First-principles data

O3 S1 (P21/c), +3% (001) biaxial strain, out-of-plane dimension fixed by rev-vdW-DF2 -> median ħω of optical transitions 10.04 eV, E_strained − E_unstrained 1.955 meV per atom, mean in-plane stress (negative in compression) 1.293 GPa
Cl6 In1 Y1 (C2/c) by HSE06+D3(BJ) -> median ħω of optical transitions 10.19 eV
Mg2 O6 Ti1 Zr1 (R3) by mTASK -> median ħω of optical transitions 8.878 eV
Al1 Bi2 I1 S4 (C2/m), -1% (001) biaxial strain by DFT (PBEsol) -> median ħω of optical transitions 3.784 eV, E_strained − E_unstrained 1.380 meV per atom, mean in-plane stress (negative in compression) -0.831 GPa
Al1 Bi1 Br6 (R-3) by r2SCAN meta-GGA -> median ħω of optical transitions 5.088 eV
Hf1 O3 (Cmcm), +1% (010) biaxial strain by rev-vdW-DF2 -> median ħω of optical transitions 9.041 eV, E_strained − E_unstrained 2.120 meV per atom, mean in-plane stress (negative in compression) 3.191 GPa
InAl4BN6 (Cm) by DFT (PBEsol) -> median ħω of optical transitions 7.761 eV
CaZrPb2O6 (F-43m) by SCAN -> median ħω of optical transitions 6.351 eV
Cd1 O6 Sc2 Sn1 (R3) by DFT (PBEsol) -> median ħω of optical transitions 7.449 eV
Ca1 F6 Si1 (R-3), under uniaxial strain of +2% in the [0001] direction by HSE06+BSE -> median ħω of optical transitions 13.41 eV
epsilon-Bi2O3, under uniaxial strain of -1% in the [100] direction by r2SCAN meta-GGA -> median ħω of optical transitions 6.353 eV
AgAlSe2 (P-4m2), -1.5% biaxial strain in the (001) plane by r2SCAN meta-GGA -> median ħω of optical transitions 5.943 eV, E_strained − E_unstrained 2.429 meV per atom, mean in-plane stress (negative in compression) -1.056 GPa
Ge1 Hf1 O4 (Cmmm), -2.4% (100) biaxial strain by DFT (PBEsol) -> median ħω of optical transitions 9.396 eV, E_strained − E_unstrained 23.07 meV per atom, mean in-plane stress (negative in compression) -14.38 GPa
Cu2 Lu1 O2 Sc1 Se2 (P4mm), under uniaxial strain of -4.5% in the [110] direction by mBJ -> median ħω of optical transitions 6.045 eV
BaZrTiO5 (C2/c), on the lattice of BaZrGeO5 by r2SCAN meta-GGA -> median ħω of optical transitions 8.286 eV
H6 Rb3 Rh1 (Fm-3m), at 3 GPa by r2SCAN meta-GGA -> median ħω of optical transitions 7.476 eV